Simulation summary

Task: estimate the r²SCAN+DMFT at 600 K result for CuB2O4 (P-1).
Answer: magnetic-ion character at the poorer band edge in DMFT, set to 0 if gapless or if a wide band determines the gap 47 %

Q: What does PBEsol+DMFT at 600 K with a fixed double counting give for trigonal Ni<sub>3</sub>Co<sub>3</sub>C (P31m, #157) (double counting: fixed, bands: pbesol, kelvin: 600)?
A: The magnetic-ion character at the poorer band edge in DMFT, set to 0 if gapless or if a wide band determines the gap is 0.00 %.

Q: What does PBEsol+DMFT at 600 K give for orthorhombic MoNbBaKO<sub>6</sub> (Fddd, #70) (double counting: following, bands: pbesol, kelvin: 600)?
A: The magnetic-ion character at the poorer band edge in DMFT, set to 0 if gapless or if a wide band determines the gap is 0.00 %.

Q: What does PBEsol+DMFT at 600 K with a fixed double counting give for MnBe3 (Pmmn) (double counting: fixed, bands: pbesol, kelvin: 600)?
A: The magnetic-ion character at the poorer band edge in DMFT, set to 0 if gapless or if a wide band determines the gap is 0.00 % and the site-averaged persistent magnetic moment μ_Mn in DMFT is 1.20 μ_B.

Q: What does PBEsol+DMFT at 600 K give for tetragonal Th<sub>4</sub>Cr<sub>3</sub>N<sub>8</sub> (I4/mmm, #139) (double counting: following, bands: pbesol, kelvin: 600)?
A: The magnetic-ion character at the poorer band edge in DMFT, set to 0 if gapless or if a wide band determines the gap is 0.00 %.

Q: What does PBEsol+DMFT at 600 K give for orthorhombic ZrMnO<sub>3</sub> (Ibca, #73)?
A: The magnetic-ion character at the poorer band edge in DMFT, set to 0 if gapless or if a wide band determines the gap is 1 % and the site-averaged persistent magnetic moment μ_Mn in DMFT is 4.84 μ_B.

Q: What does r²SCAN+DMFT at 600 K with a fixed double counting give for rhombohedral Fe<sub>3</sub>Ta (R-3m, #166) (double counting: fixed, kelvin: 600)?
A: The magnetic-ion character at the poorer band edge in DMFT, set to 0 if gapless or if a wide band determines the gap is 0.00 %.

Task: estimate the r²SCAN+DMFT at 600 K with a fixed double counting result for trigonal Fe<sub>8</sub>NbZr<sub>2</sub>Sc (P3m1, #156).
Answer: magnetic-ion character at the poorer band edge in DMFT, set to 0 if gapless or if a wide band determines the gap 0.00 %